Simulation summary

Crystal; Symmetry; Case; Functional; Result
RuCoNi; P2₁/m; (010) slab, d_slab = 3.8 Å; PET-OMat-S (machine-learned potential); surface energy per unit area 2.5 J/m²
L10 PdNi; P4/mmm; (110) slab, d_slab = 5.6 Å; GGA-PBEsol; "density of states within about 0.2 eV of the Fermi energy 1.693 states/eV per atom; DOS spin polarization near E_F -70.38 %; highest spin moment of any atom 0.906 Bohr magnetons"
beta-InCl; -; neutral H in an interstitial position, supercell of 24 atoms; GGA-PBE; calculated HOMO-LUMO energy gap ΔE_HL 0.000 eV
Hf2NbCN2; P3m1; neutral C interstitial, 24-atom cell; GGA-PBEsol; density of states within about 0.4 eV of the Fermi energy 0.282 states/eV per atom